Simulation summary

With HSE06, we obtain for a neutral Mg vacancy in Mg2HfO4 [Fd-3m] (28-atom cell, from the pure elements) (remark: doubtful: it includes the strain energy of another functional's geometry) a formation energy of 10.14 eV.
With r²SCAN0, we obtain for a neutral interstitial hydrogen atom in rhombohedral In2Sc2Y3N7 [R3m] (42-atom simulation cell) a calculated E_LUMO − E_HOMO of 0.000 eV.
Calculations on monoclinic CrTi3HfN4 [Cm] with r2SCAN yield a net magnetization of 0.14 Bohr magnetons per atom.
With HSE06, we obtain for hexagonal In2AuLa3Mg3(10-10) surface [P-62m] (19.9 Å thick film) a calculated band-gap energy of 0.00 eV.
With PBEsol, we obtain for a neutral Ba vacancy in Ba2Ag3In4Ga [P-4m2] (30-atom cell) (remark: doubtful: it relaxed to a cell whose proportions differ from the given one's by over 8%) a DOS near EF (about ±0.4 eV) of 0.535 states/eV per atom.
Experiment gives bulk MgTe (phase not stated) a band gap of 3.5 eV (approximate value). Calculations on a freestanding sheet of rhombohedral MgTe [R-3m] (3-layer) with GW (G₀W₀@r²SCAN) yield a calculated band-gap energy of 3.85 eV.
With PBEsol, we obtain for a slab cut parallel to the (0001) plane of In3Au2 (~13 Å thick, outermost In replaced by Cu) a DOS near EF (about ±0.2 eV) of 0.333 states/eV per atom.
With BEEF-vdW, we obtain for orthorhombic Ga4BaO7 [Pmn21] a formation energy of -2.12 eV per atom.
With vdW-DF3-opt1, we obtain for rhombohedral V3ZrC4 [R-3m] (remark: doubtful: it includes the strain energy of another functional's geometry) a formation energy of -0.58 eV per atom.
Calculations on L21 Fe2TiSi(110) surface (9.9 Å thick film) with LDA (remark: doubtful: it includes the strain energy of another functional's geometry) yield an E_surf of 3.10 J/m2.
With r2SCAN, we obtain for trigonal PtNiSr6 [P312] a bulk modulus B0 of 20 GPa.
Calculations on a palladium-for-platinum substitution (site 2 of 2) in triclinic PtSi3As2 [P1] (substituted fraction x = 1/6) with DD-r²SCANH yield a calculated largest spacing between adjacent energy levels near the Fermi level of 0.589 eV and a calculated E_LUMO − E_HOMO of 0.589 eV.